{"formula": "rutile SnO2", "sg": "P4_2/mnm, tetragonal", "case": "Li_Sn center, net charge -3 e", "xc": "HSE06 hybrid DFT", "distance from Li to O (the 2 nearest O) [Å]": 2.10, "stretching force constant between Li and O (the 2 nearest O) [eV/Å²]": 0.1, "distance from Li to O (the 3rd to 6th nearest O) [Å]": 2.15, "stretching force constant between Li and O (the 3rd to 6th nearest O) [eV/Å²]": -0.3}
{"formula": "aqueous C5H8NO4⁻", "case": "singlet, protonated at amine N; ligand, in any protonation state: L-glutamate", "xc": "B3LYP-D4/C-PCM with no outer waters", "highest harmonic wavenumber [cm-1]": 3516}
{"formula": "beta-Si3N4", "sg": "P63/m", "case": "P on N's site, charge +2, on the N site with 3 Si at 1.73 Å, atom: P with 1 N at 1.85 Å and 3 Si at 2.19 Å, part of the defect", "xc": "HSE06 ΔSCF on r²SCAN geometries", "remark": "such values missed their lab check, which had only other elements", "core-level P 2p binding-energy shift (relative to P on Si's site at charge +1) [eV]": -2.99}
{"formula": "bare Pt(111)", "case": "one impact of a neutral 14.3 eV Xe atom, incident at 45° from the normal, on a line that passes 1.69 Å from Pt at the top and 0.41 Å from Pt at the top, slab at 0 K, depths below the host's highest atom, negative above it", "xc": "r²SCAN molecular dynamics", "remark": "one trajectory, not a mean", "distance from the projectile to its nearest atom (at 77.5 fs) [Å]": 2.09, "distance from the projectile to its nearest atom (at 91.4 fs) [Å]": 2.32, "distance from the projectile to its nearest atom (at 128.8 fs) [Å]": 2.37, "distance from the projectile to its nearest atom (at 165.8 fs) [Å]": 3.41, "distance from the projectile to its nearest atom (at 202.2 fs) [Å]": 3.93, "distance from the projectile to its nearest atom (at 238.6 fs) [Å]": 4.53}
{"formula": "indium tantalum selenide InTaSe2", "sg": "P-6m2, hexagonal", "case": "after r2SCAN structural relaxation", "xc": "LAK + Boltzmann transport with a constant relaxation time", "remark": "the same calculation in r2SCAN missed its lab check on Hall coefficients for a constant mean free path; the lattice has imaginary phonons at 295 K in one or more functionals; a component's sign depends on the scattering that is assumed", "ordinary weak-field Hall coefficient at 295 K (negative if electron-like) (field along a) [×10⁻¹⁰ m³/C]": 3.77, "ordinary weak-field Hall coefficient at 295 K (negative if electron-like) (field along c) [×10⁻¹⁰ m³/C]": -2.10, "ordinary weak-field Hall coefficient at 295 K (negative if electron-like) (averaged over directions) [×10⁻¹⁰ m³/C]": 1.82}
{"formula": "clean RuAl(110)", "case": "S atom (bonded to 2 Ru and Al of the surface) of reacted H2S (split into S (on Al and Ru) and 2 × H (on Ru)), surface coverage 1.00 nm⁻²", "xc": "RPBE ΔSCF on r²SCAN+rVV10 geometries", "remark": "not checked against measurements; other products may be lower", "core-level S 2p3/2 binding-energy shift (relative to S bonded to 2 H in gaseous H2S, after adding the adsorbate-free surface's work function) [eV]": -4.41}
{"formula": "AlH(CH3) adsorbed on the Al/Ni-terminated NiAl(110) surface", "xc": "RPBE//rev-vdW-DF2", "remark": "the same calculation in rev-vdW-DF2 missed its lab check", "formation energy (against Al(s) and CH4(g)) [eV]": -0.11}
{"formula": "Mo(CO)(a) → Mo(a) + CO(a) on the Mo3Si(110) surface terminated by Si", "xc": "harmonic transition-state theory on r²SCAN+rVV10//rev-vdW-DF2", "remark": "the same calculation in rev-vdW-DF2 missed its lab check on barriers; an earlier saddle may be higher", "log10 of the forward rate constant in s⁻¹ (200 °C)": 8.3, "log10 of the forward rate constant in s⁻¹ (300 °C)": 8.9, "log10 of the forward rate constant in s⁻¹ (400 °C)": 9.4, "log10 of the backward rate constant in s⁻¹ (300 °C, per site at unit coverages)": 10.4}
{"formula": "5-ML WSe2 with AbA/BaB/AcA/BaB/AbA interlayer registry", "case": "stacking written from the bottom layer up, anion sites capitalized", "xc": "rev-vdW-DF2 with spin-orbit coupling", "remark": "not checked against measurements", "mean electrostatic potential at layer 2's atoms minus layer 1's (from the bottom) [mV]": 8.8, "mean electrostatic potential at layer 3's atoms minus layer 2's (from the bottom) [mV]": -49.5, "mean electrostatic potential at layer 4's atoms minus layer 3's (from the bottom) [mV]": 49.5, "mean electrostatic potential at layer 5's atoms minus layer 4's (from the bottom) [mV]": -8.8}
{"formula": "reactant complex of the gas-phase reaction HfCpCl3 + Si(NH2)4 → Hf(NHSi(NH2)3)CpCl2 + HCl", "case": "singlet; second reactant: a molecular model of an amino group; surface modeled: silicon nitride", "xc": "r²SCAN-D4//ωB97X-D3(BJ)", "remark": "not checked against measurements", "enthalpy at 298 K relative to the separated reactants [kJ/mol]": -115.8}
{"formula": "CCHCH2CCCHCHC* → CCHCH2CC* + CHCHC* on Ru(0001)", "xc": "RPBE//rev-vdW-DF2", "activation barrier from the adsorbed reactant [eV]": 1.16}
{"formula": "aluminum nitride AlN", "case": "Mg_Al center, charge 0, spin 1/2, about C3v symmetry, nucleus: Al with 4 N at 1.89 to 1.90 Å, 4.24 Å from the atom with the most spin, mean of 6 alike", "xc": "PBEsol on HSE06 geometries", "quadrupole coupling eQVzz/h of ²⁷Al [MHz]": 1.47, "net spin on the atom (in its Voronoi cell) [electrons]": 0.001}
{"formula": "a-SiO2 (4.1 OH/nm²)", "case": "dimethylbis(methylcyclopentadienyl)hafnium adsorbed on a full inhibitor layer of acetic acid (bound by AcOH + OH* → C2H3O2* + H2O; 3.4 per nm²), 1.45 nm² of surface per supercell", "xc": "optB88-vdW//r²SCAN+rVV10", "remark": "not checked against measurements; one patch of a glass that a learned potential made; the slab has a lower form", "molecular adsorption energy (negative if bound) [eV]": -1.13}
{"formula": "pristine monoclinic HfO2(-111)", "case": "reacted SiMe2(NMe2)2 (split into C4H12NSi (on Hf and O) and C2H6N (on Hf)), surface coverage 0.76 nm⁻²", "xc": "r²SCAN on r²SCAN+rVV10 geometries", "remark": "other products may be lower", "shift of the vacuum level by the adsorbate (relative to the adsorbate-free surface) [eV]": -0.97}
{"formula": "V_N near the Si3N4/GaN interface on the polar faces of GaN", "case": "in GaN, 3.9 Å from interface 1 (GaN (0001), Ga face, against Si3N4), 4 Ga neighbours", "xc": "r2SCAN meta-GGA", "remark": "one site in one model; the same calculation in HSE06 missed its lab check", "transition level above valence band of GaN (+1/0) [eV]": 2.16}
{"formula": "dissociation of C2H6* into C2H5* and H* on N-terminated ε-TaN(10-11)", "xc": "harmonic transition-state theory on rev-vdW-DF2", "remark": "this method missed its lab check on barriers", "log10 of the forward rate constant in s⁻¹ (200 °C)": 10.2, "log10 of the forward rate constant in s⁻¹ (300 °C)": 10.7, "log10 of the forward rate constant in s⁻¹ (400 °C)": 11.0, "log10 of the backward rate constant in s⁻¹ (300 °C, per site at unit coverages)": 2.4, "log10 of the reaction probability per collision from the gas (300 °C)": -0.3}